a-SiO2 with 4.1 OH/nm², reaction O-H* + O-GaEt2* → (O)2GaEt* + C2H6 (later ligand exchange; following O-H* + GaEt3 → O-GaEt2* + C2H6; the grafted Ga is bonded to one O and one OH of the surface), in-plane supercell area 1.45 nm² by ωB97M-V//r²SCAN+rVV10 with a CCSD(T) cluster correction (remark: r2SCAN+rVV10 missed its lab check on barriers; one patch of a glass that a learned potential made) -> ΔE‡ 1.23 eV, activation energy of the reverse reaction starting from the adsorbed products 1.78 eV
otherwise hydrogen-covered germanium (110) surface, reaction Si3H8(g) → SiH(SiH3)2* + H* (dissociative adsorption) at two bonded surface atoms (bare Ge and bare Ge), in-plane supercell area 1.36 nm² by HSE06-D3(BJ)//r²SCAN+rVV10 with a ωB97M-V cluster correction (remark: r2SCAN+rVV10 missed its lab check on barriers) -> activation barrier from the adsorbed state 0.89 eV, saddle-point energy relative to the separated reactants 0.21 eV, barrier for the reverse reaction 2.19 eV, overall kinetic barrier (largest cumulative energy climb between any state and a later one) 0.89 eV
H-saturated Si(100)-2×1 (two H per dimer, one on each Si), reaction Si-H* + ZrCl4 → Si-Cl* + ZrHCl3 (ligand's swap with surface hydrogen), A_cell = 1.18 nm² by RPBE//r²SCAN+rVV10 (remark: not checked against measurements) -> Ea (from the adsorbed state) 1.16 eV, relative energy of the TS (separated reactants = 0) 1.56 eV, Ea,rev (from adsorbed products) 0.12 eV, effective barrier with desorption included (largest climb from any state to a later one along the reaction path) 1.56 eV
bare Ru(0001), reaction SiH3* → SiH2* + H* (further dissociation; following SiH4 → SiH3* + H*; the grafted Si is bonded to three Ru of the surface), 1.01 nm² cell by RPBE//r²SCAN+rVV10 (remark: not checked against measurements; other bonds change too) -> ΔE‡ (from the start of the path) 0.03 eV, barrier for the reverse reaction 0.12 eV